First-principles data

Crystal	Functional	Remark	Result
amorphous In13Ge10Se61Te16	r2SCAN+rVV10	a learned potential made the glass; this method failed its lab check; its conductivities tend to be low	Allen-Feldman thermal conductivity at 600 K 0.146 W/mK
a-Si0.94Y0.06O1.09N0.59	r2SCAN+rVV10	a learned potential made the glass; this method failed its lab check; its conductivities tend to be low	Allen-Feldman thermal conductivity at 600 K 1.27 W/mK
a-B38C31N20H11 (ρ = 3.148 g/cm³)	r2SCAN+rVV10	a learned potential made the glass; the glass is under strong stress; this method failed its lab check; its conductivities tend to be low	Allen-Feldman thermal conductivity at 100 K 0.474 W/mK; Allen-Feldman thermal conductivity at 150 K 0.926 W/mK; Allen-Feldman thermal conductivity at 200 K 1.38 W/mK; Allen-Feldman thermal conductivity at 250 K 1.79 W/mK; Allen-Feldman thermal conductivity at 400 K 2.66 W/mK; Allen-Feldman thermal conductivity at 500 K 3.00 W/mK
a-As45S55 (at.%)	r2SCAN+rVV10	a learned potential made the glass; this method failed its lab check; its conductivities tend to be low	Allen-Feldman thermal conductivity at 100 K 0.148 W/mK; Allen-Feldman thermal conductivity at 150 K 0.165 W/mK; Allen-Feldman thermal conductivity at 200 K 0.174 W/mK; Allen-Feldman thermal conductivity at 250 K 0.179 W/mK; Allen-Feldman thermal conductivity at 400 K 0.185 W/mK; Allen-Feldman thermal conductivity at 500 K 0.187 W/mK